DFT results

| Formula | Space group | Functional | Result |
|---|---|---|---|
| Hf2 In1 Rh1 | P4/mmm, tetragonal | r2SCAN | DOS at the Fermi level (SOC included) 0.69 per eV per atom |
| I8 K2 Sr3 | C2/m, monoclinic | r2SCAN+rVV10 | mean atomic volume 48.5 Å3/atom |
| F6 K1 Rb1 Zr1 | P3̄1c, trigonal | r2SCAN | closest Zr–F contact distance 2.02 Å; closest K–F contact distance 2.65 Å; closest Rb–F contact distance 2.83 Å |
| Au1 Nb1 Rh2 | Pmmn, orthorhombic | r2SCAN | number of electrons in occupied 4d states per Nb atom 4.1; centre of gravity of the occupied Nb 4d states with respect to the Fermi energy -3.01 eV; number of electrons in occupied 4d states per Rh atom 8.3; centre of gravity of the occupied Rh 4d states with respect to the Fermi energy -2.70 eV; number of electrons in occupied 5d states per Au atom 9.5; centre of gravity of the occupied Au 5d states with respect to the Fermi energy -5.37 eV |